Computed values

| Formula | Space group | System | Method | Remark | Result |
|---|---|---|---|---|---|
| wolframite InTaO4 | P2/c | Lu_Ta, site fraction 1/4 | r2SCAN | - | theoretical largest gap near E_F 3.663 eV; theoretical electronic gap between occupied and empty levels 0.173 eV |
| Ag2GeS3(100) slab | Imm2 | thickness t = 7.6 Å | mBEEF | - | IP 6.0 eV |
| Ti2Bi(100) slab | I4/mmm | thickness t = 6.1 Å | BEEF-vdW | - | electron work function 4.2 eV |
| AgAl(001) slab | P21/m | thickness t = 13.3 Å | r2SCAN | doubtful | density of states N(E) averaged over approximately E_F ± 0.2 eV 0.246 states/eV per atom |
| TiVO3 | R3c | neutral O vacancy, 40-atom cell | GAM | - | theoretical largest gap near E_F 0.355 eV; theoretical electronic gap between occupied and empty levels 0.355 eV |
| CrRhPtPd | Pm | - | r2SCAN | - | density of states N(E) averaged over approximately E_F ± 0.4 eV 0.819 states/eV per atom; maximum atom-resolved spin moment 2.786 μB |
| Mn2RuSn | F-43m | - | PBEsol | doubtful | V/N 14 A^3/atom |
| Rb3NiF7 | P4/mbm | O_F (6-fold site), site fraction 1/28 | r2SCAN | doubtful: two programs disagree under PBEsol | maximum atom-resolved spin moment 1.382 μB |